First-principles data

When an N atom (bonded to 2 C and Ta, and to Al of the surface) of intact adsorbed Ta(NMe2)5 on Al2O3 (amorphous, 7.2 surface OH per nm²) (coverage 0.45 × 10¹⁴ cm⁻²) is calculated with PBEsol ΔSCF on r2SCAN+rVV10 geometries (remark: its lab check passed, but had no case like this; one small patch, and a learned potential made the glass; the surface is metastable, as it has a lower form; partly dissociated, with a bond stretched by over 18%; at best metastable, as a reacted form is lower; a bond of the surface opens), the core-level N 1s binding energy (from the vacuum level of the adsorbate-free surface, calibrated to one measured line) is 403.23 eV.

We ran rev-vdW-DF2 on the reaction Ni(dmap)2* → Ni(CH3N(CH3)CH2C(CH3)O)(dmap)* + H* on Al/Ni-terminated NiAl(110) precovered with 1.8 CH3CH(CH2)CH3 per nm² (1.64 nm² cell, dmap: 1-dimethylamino-2-propoxide) (remark: this method missed its lab check on clean surfaces' barriers; the barrier may be far too high, as the path may not begin at the reactant's lowest pose; any barrier to entering the layer is left out) and found that its energy of the transition state relative to the gas-phase reactant is -0.64 eV.

When an In atom (bonded to 6 O; 3.44 Å from the defect) at an O vacancy holding one H (charge +1; as H on metal; the missing O was bonded to 2 In and 2 Ga; nearest metals Ga at 1.9 Å, In at 2.3 Å, Ga at 2.5 Å, In at 2.8 Å and Ga at 3.6 Å) in amorphous In-Ga-Zn oxide (In:Ga:Zn = 2:3:1) is calculated with HSE06 on r2SCAN geometries (remark: such values missed their lab check, which had only other elements; a learned potential made the glass), the quadrupole coupling C_Q of ¹¹⁵In is -258 MHz.

We ran r2SCAN on an H atom (neighbours Zn at 1.64 Å (which has 3 O), Zn at 1.70 Å (3 O); nearest O at 2.56 and 2.58 Å) at interstitial H (charge -1; as H on metal; nearest metals Zn at 1.6 Å, Zn at 1.7 Å, Zn at 2.4 Å, Zn at 2.4 Å and Zn at 3.0 Å) in gallium zinc oxide (amorphous, 1 Ga per 5 Zn) (remark: such values missed their lab check, which had only other elements; a learned potential made the glass; usually not the lowest form at this charge) and found that its quadrupole coupling C_Q of ²H is -0.048 MHz and its field-gradient asymmetry η is 0.80.

We ran RPBE on rescaled r2SCAN geometries on a self-supporting film (orientation (100), thickness 5.08 nm) of TiN (titanium nitride) [Fm-3m] (number of atomic layers N = 24) (remark: this method missed its lab check on elements' work functions) and found that its work function is 2.77 eV.

When a surface O atom (bonded to Si, and to In of the adsorbate; accepting an H bond from O; 0.4 Å below the adsorbate-free surface's top heavy atom) beside the adsorbed product of the step O-InEt2* + O3 → O-InEt(OOOEt)* (earlier: InEt3 binds at O-H and loses Et as C2H6) on SiO2(101) (α-cristobalite, single SiOH: 4.9 nm⁻²) (coverage 0.61 × 10¹⁴ cm⁻²) is calculated with HSE06 ΔSCF on r2SCAN+rVV10 geometries (remark: its lab check passed, but had no case like this; the product may have lower forms), the core-level O 1s binding energy (from the vacuum level of the adsorbate-free surface, calibrated to one measured line) is 536.44 eV and the core-level O 1s binding-energy shift (relative to the substrate's own line) is -1.52 eV.

We ran PBEsol ΔSCF on r2SCAN geometries on a silicon–silicon defect pair (Si_{Ga}–Si_{As}) in ZB gallium arsenide (charge 0, atom: Si with 1 Si at 2.34 Å and 3 As at 2.40 to 2.41 Å, part of the defect) (remark: such values missed their lab check; one k-point can split like atoms by about 0.3 eV; the frozen core may make Si's shifts 10 to 20% too large; less sure, as charge may have moved towards the hole) and found that its core-level Si 2p binding-energy shift (relative to Si on Ga's site at charge +1) is -0.60 eV.

When an extra In atom in amorphous Zn2SiO4 (charge +3, Fermi level at mid-gap, mean over cells' lowest sites) is calculated with DD-PBE0 on r2SCAN geometries (remark: not checked against measurements; a learned potential made the glass), the solution energy (against a free In atom) is -4.20 eV.

When single Cd atom on free-standing graphene with a six-atom vacancy (one ring removed) whose 6 edge atoms are each terminated by one F (at its final position after adsorption) is calculated with r2SCAN+rVV10 (remark: this method missed its lab check), the distance from the sheet's mid-plane is 3.75 Å.

When a fluorine–zinc defect pair (F_{i}–Zn_{Ga}) in wurtzite gallium nitride [P63mc] (charge -1, spin 1/2, about Cs symmetry, nucleus: F with 1 Zn at 1.96 Å, 1 N at 2.19 Å and 2 Ga at 2.20 Å, part of the defect, 2.19 Å from the atom with the most spin) is calculated with PBEsol on HSE06 geometries, the net spin on the atom (in its Voronoi cell) is 0.086 electrons.

When zinc blende BeO doped with 50% Zn on the cation sites (σ = 0, single SQS configuration, Be24Zn24O48) is calculated with r2SCAN (remark: not checked against measurements), the energy relative to the wurtzite phase is 11.6 meV per formula unit.

When a Zn atom (bonded to 4 O; 3.55 Å from the defect) at interstitial H (charge +1; as a hydroxyl; nearest metals Zn at 2.3 Å, Zn at 2.3 Å, Ga at 2.4 Å, Zn at 2.5 Å and Ga at 3.0 Å) in gallium zinc oxide (amorphous, 1 Ga per 1 Zn) is calculated with r2SCAN (remark: not checked against measurements; a learned potential made the glass; without the cell's charged background, about 0.2 eV higher per unit of positive charge; with the core hole its sign may differ), the initial-state Zn 1s binding-energy shift (relative to its element's mean in the defect-free film) is 0.18 eV and the initial-state Zn 1s binding-energy shift (relative to the same atom without the defect) is 0.06 eV.